Computed values

[spin-polarized r2SCAN+rVV10 on geometries relaxed without spin] a shorted capacitor of polar (Pca21) Hf0.5Zr0.5O2 (001) between Ti-ended TiN(111) electrodes, 8 cation planes thick, ordered alloy, rock-salt TiN strained to fit the film, abrupt single-domain model, polarization counted from cubic fluorite, polarized from bottom to top, with one added O atom in the bottom electrode, one per 79 Å², neutral cell (remark: not checked against measurements; an electrode reconstructed; the defect may be spread over several sites; the film became distorted at an interface): formation energy of the added O, relative to O2 at 0 K, uncorrected = -4.94 eV
[PBEsol on r2SCAN+rVV10 geometries] short-circuited Mo(110)/Pca2_1-Hf0.5Zr0.5O2(001)/Mo(110) heterostructure, 8 cation monolayers, ordered alloy, bcc Mo electrodes strained to the film's in-plane lattice, abrupt single-domain, P up relative to a cubic fluorite reference, one O added between cation planes 7 and 8 numbered from the bottom, 1 per 79 Å², neutral supercell (remark: not checked against measurements; the defect may be spread over several sites): formation energy of the added O, relative to O2 at 0 K, uncorrected = -3.00 eV